Simulation summary

Task: estimate the CCSD(T)//ωB97X-D3(BJ) result for the gas-phase dissociative ionization e⁻ + PH2(iPr) → PH(iPr)⁺ (rearranged) + H + 2 e⁻ (remark: not checked against measurements).
Answer: thermochemical reaction threshold ΔE(0 K) 11.26 eV

Q: What does RPBE//rev-vdW-DF2 give for the (11-20) facet of Al3Ni2 (P-3m1, No. 164) (axes: 4.0 × 4.0 × 4.9 Å) (remark: not checked against measurements)?
A: The surface formation energy is 1.53 J m-2.

Q: What does r2SCAN-D4//ωB97X-D3(BJ) give for the electron-impact fragmentation of GeFI3 gas into the cation GeI3⁺ and the atomic anion F⁻ (remark: not checked against measurements)?
A: The thermochemical reaction threshold ΔE(0 K) is 9.06 eV.

Q: What does r2SCAN give for an O atom (bonded to 2 In, 1 Ga and 1 Zn; 2.69 Å from the defect) at interstitial H (charge +1; as a hydroxyl; nearest metals Ga at 2.3 Å, Zn at 2.5 Å, In at 2.5 Å, Ga at 2.6 Å and Zn at 2.9 Å) in amorphous oxide with a metal composition of In:Ga:Zn = 2:1:2 (remark: such values missed their lab check; a learned potential made the glass)?
A: The ¹⁷O C_Q is 2.53 MHz and the asymmetry parameter of the nuclear quadrupole interaction is 0.62.

Task: estimate the transition-state theory on optB88-vdW//r2SCAN+rVV10 (no better than guessing on published processes) result for the initial uptake of (cyclopentadienyl)tris(dimethylamido)hafnium after the inhibitor butanoic acid (100 Pa; a layer with a one-molecule gap in each cell wherever it stays) on bare Ru(0001) surface relative to amorphous HfO2 with 6.7 OH nm⁻² (under 10 Pa of precursor) (remark: r2SCAN+rVV10 missed its lab check on sticking probabilities; first steps on ideal surfaces, not a film's selectivity; one patch of a glass that a learned potential made; this approach missed its lab check on selectivity; uptake on HfO2 is rough; uptake on Ru(0001) may be too low).
Answer: decadic logarithm of the uptake rate ratio r(Ru(0001))/r(HfO2) at 150 °C -48.6

Task: estimate the r2SCAN on r2SCAN+rVV10 geometries result for a C atom (bonded to 2 C and N) of intact adsorbed aniline on bare MgO(100) surface (areal coverage of 0.71 per square nanometer).
Answer: C Bader charge (ground state) 0.31 e, Bader charge of C with the core hole (hole charge included) -0.83 e and change in adsorbate Bader electron population from the ground state to the core-hole state (overestimates electron transfer) 0.13

Task: estimate the TASK on r2SCAN geometries result for Si3Ge (P-4m2 phase) in which phosphorus substitutes for 2.08% of the germanium (2.5×10²⁰ P atoms per cubic centimeter) (ordered alloy, neutral dopants in a periodic supercell, undoped r2SCAN lattice parameters, without SOC) (remark: not checked against measurements).
Answer: energy of the conduction valley at 0.33 of the way from Γ to Z relative to the band edge (undoped host) 0.254 eV and change on doping in the energy of the conduction valley at 0.33 of the way from Γ to Z relative to the band edge 0.005 eV

Task: estimate the PBEsol ΔSCF on r2SCAN+rVV10 geometries result for a surface Mo atom (bonded to 3 N; 2.2 Å below the surface's top heavy atom; one of 16 alike) of bare β-Mo2N(001) (remark: its lab check passed, but had no case like this).
Answer: ΔBE(Mo 3d5/2) vs. the substrate peak -0.23 eV

Task: estimate the PBE0-D4//rev-vdW-DF2 result for gaseous Zn2(C10H24N3O)2(Me)2 in the saturated vapor over solid Zn2(C10H24N3O)2(Me)2 (C10H24N3O has SMILES CN(C)CC([O-])(CN(C)C)CN(C)C) (P21/c phase, molecular solid, 2 formula units in each primitive cell) (remark: the same calculation in rev-vdW-DF2 missed its lab check on differences between like compounds; melting and decomposition are ignored; this method overstates metal-organics' vapor pressures, on average over tenfold).
Answer: mole fraction in the saturated vapor at a total pressure of 1 Torr 0.99

Q: What does PBEsol give for a vacancy (V_Cu) in copper (remark: this method missed its lab check)?
A: The change in defect formation energy at -1.5% volumetric strain under hydrostatic deformation is -65 meV, the change in defect formation energy at +1.5% volumetric strain under hydrostatic deformation is 58 meV, the strain-induced change in formation energy, (111) biaxial strain of -2% is -130 meV, the strain-induced change in formation energy, (111) biaxial strain of +2% is 82 meV, the formation energy relative to the unstrained crystal at -1% strain under [100] uniaxial stress is -8 meV and the formation energy relative to the unstrained crystal at +1% strain under [100] uniaxial stress is 6 meV.

Task: estimate the RPBE on rescaled r2SCAN geometries result for interstitial Br (Br_i) in copper dialuminide (I4/mcm, No. 140) (in equilibrium with HBr and H2 at 1 bar each, compound phases excluded) (remark: not checked against measurements; the small cell strains the interstitial, raising its energy).
Answer: log10 of the bromine solubility (atoms per host atom) at 100 °C -45.7, log10 of the bromine solubility (atoms per host atom) at 400 °C -27.8 and log10 of the bromine solubility (atoms per host atom) at 800 °C -19.4

Task: estimate the harmonic transition-state theory on RPBE//rev-vdW-DF2 result for SiCl3CH3 dissociation into CH3 and SiCl3 on the Si-terminated (011) surface of PtSi (lattice axes b < a < c).
Answer: log10 of the backward rate constant in site⁻¹ s⁻¹ at 300 °C and unit coverages -13.5 and log10 of the reaction probability per incident gas molecule at 300 °C -22.5

Task: estimate the B3LYP-D4/C-PCM result for the second intermediate in the aqueous cleavage of the Hf-O bond of Hf(OH)2F-OHf(OH)3 (a cluster model of HfO2) by H2O2 (keeping its O-O bond) (3 further explicit waters, etchant at 1 mol/L, a path on which the metal first binds the new group; at this point: with the bond whole and a new group other than water on the metal).
Answer: length of the Hf–O bond to the leaving group 2.174 Å

Task: estimate the ωB97M-V//ωB97X-D3(BJ) result for gaseous GeCl2I2 (name: dichlorodiiodogermane).
Answer: I(5p) character of the attached electron's orbital at the anion's equilibrium geometry 52 %, Ge(4s) character of the attached electron's orbital at the anion's equilibrium geometry 27 %, Cl(3p) character of the attached electron's orbital at the anion's equilibrium geometry 11 %, Ge(4p) character of the attached electron's orbital at the anion's equilibrium geometry 6 % and root-mean-square radius of the excess electron's orbital at the optimized anion geometry 2.7 Å

Q: What does scalar-relativistic PBE0 give for an isolated Ca⁰–Cr⁰ atom pair (lowest state found, E(AB) − E(A) − E(B)) (remark: not checked against measurements)?
A: The V(r = 0.5 Å) is 936.9 eV, the V(r = 0.6 Å) is 536.8 eV, the V(r = 0.7 Å) is 295.7 eV, the V(r = 0.8 Å) is 172.1 eV, the V(r = 0.9 Å) is 109.9 eV and the V(r = 1 Å) is 70.66 eV.

Task: estimate the HSE06 on r2SCAN geometries result for an O atom (bonded to 4 In at 2.11 to 2.33 Å) in amorphous oxide with a metal composition of In:Ga:Zn = 10:1:1 (quenched, defect-free, sample ID 1) (remark: such values missed their lab check; a learned potential made the glass; the sign means little, as η is near 1).
Answer: ¹⁷O C_Q -2.40 MHz

Task: estimate the transition-state theory on ωB97M-V//r2SCAN+rVV10 result for MoO2Cl2 adsorbed on a full inhibitor layer of (dimethylamino)trimethylsilane (bound by SiMe3(NMe2) + H* → SiC3H9* + C2H7N; 3.9 per nm²) on amorphous Ta2O5 with 4.7 OH per nm² (1.27 nm² cell, gas at 10 Pa) (remark: not checked against measurements; one patch of a glass that a learned potential made; the slab has a lower form; with estimated vibrations).
Answer: log10 of the equilibrium fractional coverage by the intact molecule at 400 °C, ignoring reactions -10.0

Task: estimate the PBE0-D3(BJ)//ωB97X-D3(BJ) result for the gas-phase dissociative ionization e⁻ + Hf(NH2)(NMe2) → Hf(NH2)⁺ + NMe2 + 2 e⁻ (remark: not checked against measurements).
Answer: thermochemical reaction threshold ΔE(0 K) 10.10 eV

Task: estimate the r2SCAN+rVV10 result for Al-doped, O-deficient tetragonal HfO2 (P42/nmc) with Al on 6.25% of cation sites and compensating vacancies on 1.56% of O sites (-3% biaxial strain relative to the polar phase's (111) plane, lowest-energy orientation for this phase, one Hf30Al2O63 SQS cell) (remark: the tetragonal cell is distorted, and is tetragonal only on average).
Answer: crystal volume per cation-sublattice site 33.02 Å³ and σin-plane, mean (+ tensile, − compressive) -3.6 GPa

Task: estimate the r2SCAN+rVV10 result for a shorted capacitor of tetragonal (P4mm) KNbO3 (001) between Al(001) electrodes (16 cation planes thick, ending in NbO2 below and KO above, fcc Al strained to fit the film, abrupt single-domain model, polarized away from the top interface, planes counted from the interface that the polarization points away from) (remark: not checked against measurements; an electrode reconstructed).
Answer: out-of-plane polar cation–anion displacement in cation layer 1 0.32 Å, out-of-plane polar cation–anion displacement in cation layer 2 0.09 Å, out-of-plane polar cation–anion displacement in cation layer 3 0.09 Å, out-of-plane polar cation–anion displacement in cation layer 4 0.12 Å, out-of-plane polar cation–anion displacement in cation layer 5 0.07 Å and out-of-plane polar cation–anion displacement in cation layer 6 0.12 Å

Q: What does ωB97M-V/C-PCM//B3LYP-D4 give for the aqueous Si(OH)3-GeH3 + F⁻ reaction (Si–Ge cleavage, SiGe cluster model) (3 added explicit waters, c(etchant) = 1 mol/L, along the associative path) (remark: this method missed its lab check; the change with temperature is unreliable; ωB97M-V's barriers for Ge and SiGe are far above those from measured etch rates)?
A: The common logarithm of the transition-state theory (TST) rate per bond per second in 1 molar etchant at 80 °C is 6.5.

Q: What does r2SCAN+rVV10 give for a surface Ti atom (bonded to 5 N, and to O of the adsorbate; level with the adsorbate-free surface's top heavy atom; one of 2 alike) beside reacted HCOOH (split into CHO2 (on Ti) and H (on N)) on bare TiN(100) surface (areal coverage of 0.86 per square nanometer) (remark: other products may be lower)?
A: The shortest Ti–N bond is 2.02 Å, the d_max(Ti–N) is 2.25 Å and the distance from surface Ti to the bonded O atom of the adsorbate is 2.14 Å.

Q: What does RPBE ΔSCF on r2SCAN+rVV10 geometries give for a C atom (bonded to 3 H and S) of intact adsorbed MeSH on bare NiAl(110) surface (areal coverage of 1.08 per square nanometer) (remark: its lab check passed, but had no case like this)?
A: The C 1s core-level binding energy relative to EF (calibrated against one experimental peak) is 285.23 eV.

Task: estimate the ωB97X-D3(BJ) result for the reactant-complex minimum on the gas-phase potential energy surface for the oxidative addition RhCl(PF3) + NH3 → RhH(NH2)Cl(PF3) (in the S = 1 spin state).
Answer: ΔS(298 K, 1 bar) relative to separated reactants -124.6 J/(mol K), sum of Hirshfeld charges on the atoms of the first reactant -0.20 e and integrated spin density on the atoms of reactant 1 1.90

Q: What does RPBE ΔSCF on r2SCAN+rVV10 geometries give for a surface Mo atom (bonded to 10 Mo, and to Si of the adsorbate; 0.1 Å above the adsorbate-free surface's top heavy atom) beside reacted SiHCl3 (split into SiH (on Mo) and 3 × Cl (on Mo)) on uncovered (110) face of molybdenum (areal coverage of 0.89 per square nanometer) (remark: its lab check passed, but had no case like this; other products may be lower)?
A: The Mo 3d5/2 core-level binding energy relative to EF (calibrated against one experimental peak) is 227.74 eV and the ΔBE(Mo 3d5/2) vs. the substrate peak is -0.16 eV.

Q: What does r2SCAN-D4//ωB97X-D3(BJ) give for gas-phase GeCl2⁺ production via e⁻ + GeCl2(CO) → GeCl2⁺ + CO + 2e⁻ (remark: not checked against measurements)?
A: The thermochemical reaction threshold ΔE(0 K) is 10.13 eV.

Q: What does RPBE on r2SCAN geometries give for a Cu-for-Nb substitution (Cu_Nb) in niobium diboride (P6/mmm, No. 191) (remark: not checked against measurements)?
A: The E_sol(Cu), μ_Cu = E_bulk(Cu), μ_Nb = E_bulk(Nb) is 2.65 eV.

Task: estimate the optB88-vdW//rev-vdW-DF2 result for RuCl4(ads) on RuAl(100) with Al termination (remark: the same calculation in rev-vdW-DF2 missed its lab check).
Answer: binding energy to the surface (negative if bound) -6.94 eV and formation energy relative to Ru(s), HCl(g) and H2(g) -5.31 eV

Q: What does transition-state theory on HSE06-D3(BJ)//r2SCAN+rVV10 give for Hf(NO3)4 adsorbed on amorphous SiO2 with 4.1×10¹⁴ OH/cm² (10 Pa gas pressure, 1.45 nm² cell) (remark: not checked against measurements; one patch of a glass that a learned potential made; the slab has a lower form)?
A: The log10 of the equilibrium fractional coverage by the intact molecule at 250 °C, ignoring reactions is -3.7.

Task: estimate the ωB97M-V//r2SCAN+rVV10 result for the reaction Hf* + 4 F* + 3 CH3OH(g) → Hf vacancy + HfF(OCH3)3(g) + 3 HF(g) at a top Hf atom (originally bonded to 6 F) on (100) HfF4 (1.52 nm² supercell) (remark: r2SCAN+rVV10 missed its lab check on which materials etch).
Answer: overall ΔE per removed atom 4.92 eV

Q: What does r2SCAN give for a Zr-for-Li substitution (Zr_Li) in LiNbO3-type lithium tantalate?
A: The Zr–O nearest-neighbour bond length for charge +3 is 2.04 Å, the distance of the Zr atom from the lattice site, charge +3 is 0.08 Å, the Zr–O nearest-neighbour bond length for charge +2 is 2.04 Å, the distance of the Zr atom from the lattice site, charge +2 is 0.13 Å, the Zr–O nearest-neighbour bond length for charge +1 is 2.09 Å and the distance of the Zr atom from the lattice site, charge +1 is 0.22 Å.

Task: estimate the HSE06 result for a Ca-for-Y substitution (Ca_Y) in C-type yttrium(III) oxide (Wyckoff 8a site, 6-fold coordinated by O, mean neighbour distance 2.28 Å) (remark: a lower state may be missing; a further charge may be stable; not checked against measurements).
Answer: lowest stable charge state q -1 e